CuNiP₂O₇ (C2, no. 5)
functional: r²SCAN+U
⟨V_Bader⟩(Cu): 10.0 Å^3
⟨V_Bader⟩(Ni): 9.1 Å^3
⟨V_Bader⟩(P): 2.7 Å^3
⟨V_Bader⟩(O): 13.2 Å^3

NdCu9Al2 (I41/amd)
functional: r2SCAN meta-GGA
⟨V_Bader⟩(Nd): 19.0 Å^3
⟨V_Bader⟩(Cu): 14.7 Å^3
⟨V_Bader⟩(Al): 7.5 Å^3

CuAu₈Sn₂ (Immm, no. 71)
functional: r2SCAN meta-GGA
⟨V_Bader⟩(Cu): 10.9 Å^3
⟨V_Bader⟩(Au): 19.9 Å^3
⟨V_Bader⟩(Sn): 19.0 Å^3

Bi₃IrO₇ (P1̄, no. 2)
functional: r2SCAN meta-GGA
⟨V_Bader⟩(Bi): 18.6 Å^3
⟨V_Bader⟩(Ir): 11.9 Å^3
⟨V_Bader⟩(O): 13.1 Å^3